compound & space group & system & theory & total lithium spin population [electrons] & total nitrogen spin population [electrons] & total oxygen spin population [electrons] & total silicon spin population [electrons] \\
\hline
alpha-quartz SiO2 & P3221 & Li_i-N_O pair, +1 charge state, S = 1/2, symmetry close to C1 & HSE06 & 0.00 & 0.87 & 0.11 & 0.01 \\